{"formula": "dissociation of adsorbed Si3H8 into adsorbed SiH3SiH2 and SiH3 on the Co/Si-terminated CoSi(100) surface bearing 2.6 acetylacetonate (acac) per nm²", "case": "1.56 nm² cell, acac: acetylacetonate", "xc": "rev-vdW-DF2", "remark": "this method missed its lab check on clean surfaces' barriers; the clean surface's cell may differ in width", "difference in gas-referenced transition-state energy between the covered and clean surfaces (covered − clean) [eV]": 2.60}
{"formula": "a Si dangling bond (backed by three N) with added F near the interface of Si3N4 on the polar faces of Al0.25Ga0.75N", "case": "1.0 Å into the amorphous Si3N4 from interface 2, the N face, (000-1), of Al0.25Ga0.75N against Si3N4", "xc": "HSE06", "remark": "one site in one model", "net magnetic moment (spin only) in charge state +2 [μ_B]": 0.00, "shortest bond length of the F atom, to Si, charge state +2 [Å]": 1.603, "intrinsic atomic orbital charge, F atom, q = +2 [e]": -0.52}
{"formula": "iodine loss from adsorbed SiI3 (SiI3* → SiI2* + I*) on the Ni/Si-terminated NiSi(010) slab with bulk axes b < a < c", "xc": "harmonic transition-state theory on r2SCAN+rVV10//rev-vdW-DF2", "remark": "the same calculation in rev-vdW-DF2 missed its lab check on barriers", "log10 kb (s⁻¹ per site, unit coverages) at 300 °C": 3.2}
{"formula": "w-AlN", "case": "pair made of a beryllium atom occupying an aluminum lattice site and a magnesium atom occupying an aluminum lattice site, charge -1, spin 1/2, about Cs symmetry, nucleus: N with 1 Be at 1.85 Å and 3 Al at 1.87 to 1.88 Å, 2.77 Å from the atom with the most spin", "xc": "PBEsol on HSE06 geometries", "a_iso(¹⁴N) [MHz]": 10.7, "nitrogen-14 anisotropic hyperfine parameter (A∥ − a)/2 [MHz]": 7.39, "quadrupolar coupling constant CQ for nitrogen-14 [MHz]": 1.27, "net spin within the atom's Voronoi cell [electrons]": 0.149}
{"formula": "4H-SiC", "case": "pair made of a magnesium atom occupying a silicon lattice site and an oxygen atom occupying a carbon lattice site, 4H polytype, charge +1, spin 1/2, on the hexagonal site of C and the quasi-cubic site of Si, about C1 symmetry, nucleus: C with 4 Si at 1.88 to 1.90 Å, 2.89 Å from the atom with the most spin, the higher in isotropic coupling's size of 2 such", "xc": "HSE06", "isotropic ¹³C hyperfine coupling constant [MHz]": 13.9, "¹³C anisotropic hyperfine parameter b (A∥ = a + 2b) [MHz]": 6.58, "net spin within the atom's Voronoi cell [electrons]": 0.059, "s contribution to the site's PAW-sphere spin magnetisation [electrons]": 0.003, "net p-electron spin within the atom's projector augmented-wave sphere [electrons]": 0.035}
{"formula": "antipolar orthorhombic (Pbca) ZrO2 with Mg on 6.25% of the cation sites and compensating vacancies on 3.12% of the O sites", "case": "clamped to the polar phase's (001) plane at 0% biaxial strain, in its own lowest orientation, one quasi-random Zr30Mg2O62 cell", "xc": "HSE06 on r2SCAN+rVV10 geometries", "remark": "not checked against measurements; the polar phase is strongly distorted", "shift of the highest occupied level from its position in the polar Pca2_1 film, using anion alignment [eV]": -0.13, "lowest unoccupied level relative to that of the polar Pca21 film, aligned at the anions [eV]": -0.28}
{"formula": "gas-phase protolysis Ir(Me-amd)(CO)2 + CH3OH → Ir(CH3O)(CO)2 + HMe-amd", "case": "HMe-amd: N,N'-dimethylacetamidine, Me-amd: N,N'-dimethylacetamidinate", "xc": "collision-limit rate theory on r2SCAN-D4//ωB97X-D3(BJ)", "remark": "the same calculation in ωB97M-V missed its lab check on rates; no saddle was found, and the real rate may be far lower", "log10 of an upper bound on the high-pressure-limit rate coefficient in cm³ molecule⁻¹ s⁻¹ at 100 °C": -23.8, "log10 of an upper bound on the high-pressure-limit rate coefficient in cm³ molecule⁻¹ s⁻¹ at 200 °C": -20.3, "log10 of an upper bound on the high-pressure-limit rate coefficient in cm³ molecule⁻¹ s⁻¹ at 300 °C": -18.1, "log10 of an upper bound on the high-pressure-limit rate coefficient in cm³ molecule⁻¹ s⁻¹ at 400 °C": -16.4}
{"formula": "H/Ge(100)-(2×1) with H-Ge-Ge-H dimers", "case": "etch step (*Ge)GeCl3 → *GeCl + GeCl2(g) (GeCl2 leaving; once the site has reacted with 2 HCl), 1.28 nm² slab model", "xc": "HSE06-D3(BJ)//r2SCAN+rVV10 with a ωB97M-V cluster correction", "remark": "r2SCAN+rVV10 missed its lab check on barriers", "kinetic barrier [eV]": 0.87, "overall activation energy (maximum energy rise from any state to any later state, desorption included) [eV]": 1.09}
{"formula": "O diffusion along the Σ13 (510)[001] symmetric tilt grain boundary in bcc W", "xc": "r2SCAN", "remark": "this method missed its lab check", "O interstitial migration barrier along [001] [eV]": 0.86, "O interstitial migration barrier along [1-50] [eV]": 3.50}
{"formula": "amorphous Ga-Zn oxide (Ga:Zn = 1:2)", "case": "O atom (bonded to 1 Ga and 2 Zn at 1.83 to 2.00 Å), defect-free, quenched sample 6", "xc": "r2SCAN", "remark": "such values missed their lab check; a learned potential made the glass", "nuclear quadrupole coupling constant C_Q of ¹⁷O [MHz]": 4.86, "asymmetry parameter η of the electric field gradient tensor": 0.41}
{"formula": "cubic Ir", "sg": "Fm-3m", "case": "kink in the close-packed A ledge with a square microfacet on the (111) surface plane, unreconstructed kinked (659) surface with 8.9 Å terraces and a kink every 9.5 Å, mean over Ir sites with CN = 9 (r_cut = 3.25 Å)", "xc": "PBEsol", "atomic shift from the bulk-truncated position perpendicular to the vicinal plane (positive toward the vacuum) [Å]": -0.07, "average bond length change relative to bulk [%]": -1.1, "centre of the occupied d band (εd − EF) [eV]": -3.24}
{"formula": "bare Rh(111)", "case": "C atom (bonded to H, C and Co, and to 2 Rh of the surface) of intact adsorbed dicobalt hexacarbonyl tert-butylacetylene, coverage 1.01 per nm²", "xc": "r2SCAN ΔSCF on r2SCAN+rVV10 geometries", "remark": "its lab check passed, but had no case like this; partly dissociated, with a bond stretched by over 18%; at best metastable, as a reacted form is lower", "C 1s binding energy (referenced to the Fermi level, calibrated to one measured line) [eV]": 283.98}